DFT results

| Compound | Symmetry | Case | Theory | Remark | Substitutional energy [eV] |
|---|---|---|---|---|---|
| Sr2Au4Ga3Al | C222 | Ag substituting for Au (site 3 of 3), 1 in 12 | HSE | - | 0.96 |
| Mo | - | substitutional Ag, 1 in 32 | GGA-PBEsol | doubtful | 1.72 |
| rhombohedral CoGaB2O6 | R-3 | Cd atom occupying a Ga lattice site, 1 in 4 | GGA-PBEsol | - | 2.97 |
| Ti2Pt9Pd | P4/mmm | Ni substituting for Pt (site 2 of 4), 1 in 18 | r²SCAN | - | 0.48 |
| tetragonal CaYPd5Ge2 | P4/mmm | Al atom occupying a Ge lattice site, 1 in 8 | MACE-MPA-0 (machine-learned potential) | - | -0.25 |
| PdHgRh2O6 | Cmmm | S substituting for O (2-fold site), 1 in 18 | DFT-LDA | doubtful: it includes the strain energy of another functional's geometry | 1.79 |
| Ag3SI | R3 | Te substituting for I, 1 in 9 | r2SCAN+D3(BJ)-ATM | - | 1.29 |
| Rb2ZrCl4Br2 | C2/m | Y substituting for Zr, 1 in 4 | r2SCAN+D3(BJ) | - | 1.13 |
| monoclinic In2AlP3 | Pm | Ge atom occupying an Al lattice site (site 2 of 2), 1 in 4 | vdW-DF-C09 | doubtful: it includes the strain energy of another functional's geometry | 1.83 |
| hexagonal Rb2GeF6 | P63mc | Ra atom occupying a Rb lattice site (site 1 of 2), 1 in 8 | r²SCAN | doubtful: the cell isn't fully relaxed | -0.28 |
| tetragonal HfRh4Zn2Si | P4/mmm | Ge atom occupying a Si lattice site, 1 in 4 | PET-OMat-S (machine-learned potential) | - | 0.61 |
| tetragonal SrCoRuGe2 | I-4m2 | Pt atom occupying a Co lattice site, 1 in 5 | DFT-LDA | doubtful: it includes the strain energy of another functional's geometry | -1.16 |
| Sc3Ru2In3 | P-62m | Cd substituting for In, 1 in 9 | vdW-DF-cx | doubtful: it includes the strain energy of another functional's geometry | 0.26 |
| cubic FeSi | Pm-3m | Pb atom occupying a Si lattice site, 1 in 16 | r2SCAN+SOC | - | 5.62 |
| rhombohedral Cd7Se3Te4 | R3m | S atom occupying a Te lattice site (site 1 of 4), 1 in 12 | HSE | doubtful: it includes the strain energy of another functional's geometry | -0.33 |
| Nb3Au2 | I4/mmm | Sb substituting for Au, 1 in 10 | r2SCAN+SOC | - | 0.61 |